Calculated properties

TiO2 in the rutile structure with Ti partially replaced by La and P (1 and 1, respectively, in 16 formula units) (lowest-energy configuration found, zero stress, space group P1) was studied in r2SCAN+rVV10 (remark: not checked against measurements; the rutile cell is partly reconstructed; the rutile cell can't hold a distortion that may lower it), where its O character of the VBM equals 0.97, its CBM Ti fraction equals 0.94 and its CBM O fraction equals 0.05.
Within r2SCAN+rVV10, La/K co-doped perovskite CaTiO3 (1 La_Ca + 1 K_Ca per 8 f.u.) (lowest arrangement found, stress-free, space group R3) (remark: not checked against measurements) is found to have an O character of the VBM of 0.97, a CBM Ti fraction of 0.91 and a CBM O fraction of 0.07.